First-principles data

With harmonic transition-state theory on r2SCAN+rVV10//rev-vdW-DF2, we obtain for the hydrogenation of hfac* by NH3* to hfacH* and NH2* on Cu(111) (Hhfac: hexafluoroacetylacetone (enol), hfac: hexafluoroacetylacetonate) (remark: the same calculation in rev-vdW-DF2 missed its lab check on barriers) a log10 of the backward rate constant in site⁻¹ s⁻¹ at 300 °C and unit coverages of 12.5.
Calculations on a 4-atom Cu cluster on Si(111), with one CH3 on each top Si atom (lowest form found, unreacted with the surface) with HSE06+D3(BJ)//r2SCAN+rVV10 (remark: the same calculation in r2SCAN+rVV10 missed its lab check; an atom lies within the surface; includes the cost of raising sunken adatoms to the surface) yield a binding energy per atom relative to isolated adatoms (positive = bound) of -0.23 eV.
With r2SCAN-D4//ωB97X-D3(BJ), we obtain for the gas-phase silylation reaction ScBr3 + Si2H6 → Sc(SiH3)Br2 + SiH3Br (remark: not checked against measurements) a ΔH_rxn at 298 K of 144.7 kJ/mol.
Calculations on Zr-alloyed CaTiO3 perovskite with 1 Zr on the Ti sublattice per 8 formula units (stress-free, space group P1, pseudocubic axes a ≤ b ≤ c) with LDA (remark: not checked against measurements) yield a lattice parameter along the a axis of 3.782 Å, a length of lattice vector b of 3.797 Å, a c lattice parameter of 3.801 Å, a V/Z of 54.56 Å³, a mean bridging-anion bond angle between neighbouring octahedra of 151.6 ° and a max(abs(α − 90°), abs(β − 90°), abs(γ − 90°)) of 1.4 °.
Calculations on the reaction SiN(C(CH3)(NCH(CH3)2))(CH(CH3)2)* → iPr-amd* + Si* on Si-terminated NiSi2(111) (iPr-amd: N,N'-diisopropylacetamidinate) with harmonic transition-state theory on RPBE//rev-vdW-DF2 yield a base-10 logarithm of the forward reaction rate constant in s⁻¹ at 200 °C of 2.7, a base-10 logarithm of the forward reaction rate constant in s⁻¹ at 300 °C of 4.7, a base-10 logarithm of the forward reaction rate constant in s⁻¹ at 400 °C of 6.0 and a log10 of the backward rate constant in site⁻¹ s⁻¹ at 300 °C and unit coverages of 2.1.
With transition-state theory on r2SCAN+rVV10, we obtain for the reaction O-H* + MoO2Cl2 → O-MoO2Cl* + HCl at a full inhibitor layer of HCOOH (bound by HCOOH + OH* → CHO2* + H2O; 4.5 per nm²) on OH-terminated amorphous Al2O3 (7.2 OH nm⁻²) (1.11 nm² periodic slab, gas held at 10 Pa) (remark: not checked against measurements; an unconfirmed saddle; one patch of a glass that a learned potential made; the slab has a lower form; with estimated vibrations) an Arrhenius parameter Ea for the rate constant from the adsorbed state at 400 °C of 1.68 eV, a log10 of the attempt frequency for reaction from the adsorbed state in s⁻¹ at 400 °C of 13.2, a common logarithm of the forward reaction rate coefficient (per second, from the adsorbed state) at 400 °C of 0.7, a log10(k_rev/s⁻¹) at 400 °C of 10.9 and a log10 of the reaction probability at 400 °C of -9.9.
Calculations on the isolated neutral K–Zn diatomic system (energies in the center-of-mass system, classical scattering by the repulsive branch of the lowest state identified) with scalar-relativistic ωB97M-V (remark: not checked against measurements) yield a momentum transfer cross-section σmt at a collision energy of 100 eV of 3.47 Å², a momentum transfer cross-section σmt at a collision energy of 300 eV of 1.98 Å², a momentum transfer cross-section σmt at a collision energy of 1000 eV of 1.03 Å² and a momentum transfer cross-section σmt at a collision energy of 3000 eV of 0.504 Å².
Calculations on gaseous AlMe2(dmp) (name: (3-dimethylaminopropyl)dimethylaluminium) with ωB97M-V//ωB97X-D3(BJ) (remark: not checked against measurements) yield a vertical ionisation energy (VIE) of 8.49 eV and an adiabatic ionisation energy of 7.45 eV.